{"formula": "clean (110) surface of molybdenum", "case": "reaction [C6H17N2Si]* + Mo(PhEt)2 → [C6H17N2Si]Mo(PhEt)* + PhEt (Mo(PhEt)2 = bis(ethylbenzene)molybdenum) at a full inhibitor layer of bis(dimethylamino)dimethylsilane (bound by SiMe2(NMe2)2 → SiC6H17N2* + ½ H2; 2.0 per nm²), 1.54 nm² cell", "xc": "optB88-vdW//r2SCAN+rVV10", "remark": "not checked against measurements; a structure isn't fully relaxed; an unconfirmed saddle", "transition-state energy (relative to the separated reactants) [eV]": 1.46}
{"formula": "AlH(CH3)2Cl(ads) → AlH(CH3)Cl(ads) + CH3(ads) on Al-terminated theta-CuAl2(001)", "xc": "harmonic transition-state theory on optB88-vdW//rev-vdW-DF2", "remark": "the same calculation in rev-vdW-DF2 missed its lab check on barriers; an adsorbate has partly split", "log10 of the forward rate constant in s⁻¹ (200 °C)": 6.5, "log10 of the forward rate constant in s⁻¹ (300 °C)": 7.4, "log10 of the forward rate constant in s⁻¹ (400 °C)": 8.0}
{"formula": "the reaction SiCl2I* → SiClI* + Cl* on Si-terminated tetragonal WSi2(112)", "xc": "r2SCAN+rVV10//rev-vdW-DF2", "remark": "not checked against measurements", "reaction energy (each species adsorbed separately) [eV]": -0.53}
{"formula": "LiPdH", "sg": "P4/mmm", "case": "r2SCAN structure", "xc": "HSE06 + Boltzmann transport with a constant relaxation time", "remark": "the same calculation in r2SCAN missed its lab check on Hall coefficients for a constant mean free path; a component's sign depends on the scattering that is assumed", "ordinary weak-field Hall coefficient at 295 K (negative if electron-like) (field along a) [×10⁻¹⁰ m³/C]": -1.62, "ordinary weak-field Hall coefficient at 295 K (negative if electron-like) (field along c) [×10⁻¹⁰ m³/C]": 3.35, "ordinary weak-field Hall coefficient at 295 K (negative if electron-like) (averaged over directions) [×10⁻¹⁰ m³/C]": 0.041}
{"formula": "TiSi2", "sg": "Fddd", "case": "interstitial H, with a the shortest axis and c the longest", "xc": "r2SCAN + defect scattering theory", "remark": "not checked against measurements", "residual resistivity in the dilute limit (averaged over directions) [μΩ cm per at.%]": 1.13, "residual resistivity in the dilute limit (along a) [μΩ cm per at.%]": 1.11, "residual resistivity in the dilute limit (along b) [μΩ cm per at.%]": 1.21, "residual resistivity in the dilute limit (along c) [μΩ cm per at.%]": 1.08}
{"formula": "beta-silicon nitride", "case": "germanium dopant on a silicon site, in its lowest form at each charge", "xc": "r2SCAN", "remark": "not checked against measurements", "relaxation volume (charge -2, Fermi level at the valence band top) [Å³]": 6.7, "relaxation volume (charge -2, Fermi level at the conduction band bottom) [Å³]": 2.1, "slope of the formation energy with tensile biaxial strain in the (001) plane (charge -2, Fermi level at the valence band top) [meV/%]": -251, "slope of the formation energy with tensile strain under uniaxial stress along [100] (charge -2, Fermi level at the valence band top, minimum over orientations) [meV/%]": -167, "slope of the formation energy with tensile strain under uniaxial stress along [100] (charge -2, Fermi level at the valence band top, maximum over orientations) [meV/%]": 27}
{"formula": "monoclinic hafnia", "sg": "P21/c", "case": "carbon dopant on an oxygen site, charge -2, at a 4-fold site of O, C1 symmetry, local vibrational mode: the only one", "xc": "HSE06 at r2SCAN's lattice", "remark": "its lab check passed, but had no case like this; may lie within the host's longitudinal optical band", "harmonic wavenumber [cm-1]": 863}
{"formula": "gaseous BMe2(PH3)", "case": "name: dimethyl(phosphine)boron", "xc": "B2GP-PLYP-D3(BJ)//ωB97X-D3(BJ)", "remark": "not checked against measurements", "vertical ionization energy [eV]": 5.95, "adiabatic ionization energy [eV]": 5.46, "adiabatic electron affinity [eV]": 0.28, "anion vertical detachment energy [eV]": 2.24}